Simulation summary

| compound | case | theory | remark | σp (direct multiphonon, 450 K, q = +1) [cm²] | hole capture coefficient Cp at room temperature by direct multiphonon capture, initial charge state +1 [cm³/s] | activation energy of the hole capture cross section near 300 K for charge state +1 [eV] |
|---|---|---|---|---|---|---|
| MgO | oxygen monovacancy (V_O), net spin 0 μB at charge +2 and 1 μB at charge +1 | HSE06 + one-dimensional multiphonon theory | other routes probably dominate; such values missed their lab check badly, and real capture can be far faster | 1.1e-23 | 1.4e-17 | 0.11 |